Simulation summary

cubic RbI(100)/orthorhombic Sr₃P₄(110) interface | r²SCAN+rVV10 | work of separation: 0.44 J/m² | shortest distance across: 3.17 Å | interface dipole: -1.15 eV
monoclinic ZrO₂(111̄)/monoclinic ScNbO₄(111̄) heterointerface | r²SCAN+rVV10 with HSE06 band edges | valence offset (film less substrate): 0.44 eV | conduction offset (film less substrate): 0.51 eV
I-42m Zr3GeO8(001) on P-3m1 La2O2S(0001) | r²SCAN+rVV10 with HSE06 band edges | valence offset (film less substrate): -1.32 eV | conduction offset (film less substrate): 0.32 eV
fcc Pt(111)/β-Ta₂N(112̄1̄) interface | r²SCAN+rVV10 | work of separation: 5.36 J/m² | shortest distance across: 2.52 Å | contact potential: 1.49 eV
a-Hf₀.₆Mg₀.₄O₁.₆–WS₂ monolayer interface | dielectric-dependent PBE0 (remark: a learned potential made the glass; this method failed its lab check) | calculated insulator gap: 6.237 eV
β-Al0.75Ga1.25O3/β-Al0.75In0.25GaO3 on β-Al0.75Ga1.25O3(−201) | a dielectric-dependent hybrid with spin–orbit coupling (remark: this method failed a lab check: barrier for holes) | hole barrier from the first layer into the second: -0.225 eV
PbHf₀.₂₅Zr₀.₇₅O₃/Pb₀.₅Sr₀.₅TiO₃ heterostructure on a (001) NdScO₃ substrate | a dielectric-dependent hybrid with spin–orbit coupling (remark: this method failed a lab check: barrier for electrons) | electron barrier from the first layer into the second: -0.140 eV
largely disordered AuBa on amorphous HfO2 | DFT-r2SCAN (remark: a learned potential made the glass; this method failed its lab check) | effective work function: 3.245 eV
MgSe0.1875S0.8125/AlSb0.0625As0.9375 heterostructure on a (110) AlSb0.0625As0.9375 substrate | HSE06 with spin–orbit coupling (remark: this method failed a lab check: barrier for electrons) | electron barrier from the first layer into the second: -0.108 eV
cubic CaSe(100)/cation-ordered rock-salt Li₃NbO₄(100) interface | r²SCAN+rVV10 | work of separation: 0.52 J/m² | shortest distance across: 2.47 Å | interface dipole: 0.66 eV
Pd(111) bonded to SrO-terminated SrTiO₃(001) | r²SCAN+rVV10 with HSE06 band edges | electron barrier: 1.74 eV
a-Ho₀.₇Tb₀.₃O₁.₅–GaN interface | r²SCAN with hybrid band edges (remark: a learned potential made the glass; 4f levels left out) | hole barrier: 1.021 eV
CuPd(110) on V-ended SrVO3(001) (cubic perovskite structure) | r²SCAN+rVV10 | work of separation: 1.48 J/m² | work of adhesion (at most twice the metal's surface energy): 1.48 J/m² | contact angle: 104 degrees | spacing: 2.17 Å
largely disordered BeTa on amorphous Al2O3 with 7 O/nm² between them | DFT-r2SCAN (remark: a learned potential made the glass; this method failed its lab check) | effective work function: 3.809 eV
hexagonal YCu₅(101̄0)/orthorhombic VB(010) interface | r²SCAN+rVV10 | work of separation: 4.05 J/m² | shortest distance across: 2.12 Å | contact potential: 0.39 eV
SiGe(001) with a HfB₂ overlayer | DFT-r2SCAN | interface energy: 2.05 J/m²